Simulation summary

crystal & symmetry & system & method & remark & result \\
\hline
single Ni atom adsorbed at the B step edge (triangular microfacet) of Cu(111) & - & - & transition-state theory on PBEsol with r2SCAN+rVV10's prefactor & the same calculation in r2SCAN+rVV10 missed its lab check on barriers & rate constant k(25 °C) per path for hops along the step's lower edge 620000 s⁻¹; rate constant k(100 °C) per path for hops along the step's lower edge 1.3e+07 s⁻¹; rate constant k(250 °C) per path for hops along the step's lower edge 4.4e+08 s⁻¹; rate constant k(400 °C) per path for hops along the step's lower edge 3e+09 s⁻¹ \\
Ge–N bond cleavage in GeF3-NHGe(OH)3 (a cluster model of an oxidized germanium nitride surface) by OH⁻ in aqueous solution & - & associative pathway, 3 additional explicit waters, etchant concentration 1 mol/L & ωB97M-V/SMD//B3LYP-D4 & this method missed its lab check & ΔG‡ at 25 °C (maximum rise in G from the reactants or any prior minimum) 44.5 kJ/mol; log₁₀(k_TST/s⁻¹) per bond (25 °C, [etchant] = 1 M) 5.0 \\
1T-HfS2 & P-3m1 & Si_{S} center & r2SCAN+rVV10 & this charge state isn't settled & closest silicon–sulfur distance, charge state +4 2.15 Å; silicon displacement from the lattice site in the +4 charge state 1.98 Å; closest silicon–sulfur distance, charge state +3 2.19 Å; silicon displacement from the lattice site in the +3 charge state 1.95 Å; closest silicon–hafnium distance, charge state 0 2.73 Å; silicon displacement from the lattice site in the 0 charge state 0.31 Å \\
CoSi2 & Fm-3m & P trapped at a vacancy of Co, P next to 8 Si & RPBE on rescaled r2SCAN geometries & not checked against measurements & ZPE-uncorrected E_bind(P_i–vacancy) with attraction taken as positive 1.57 eV; P–vacancy binding energy (relative to interstitial P, positive for attraction, with r2SCAN ZPE correction) 1.58 eV \\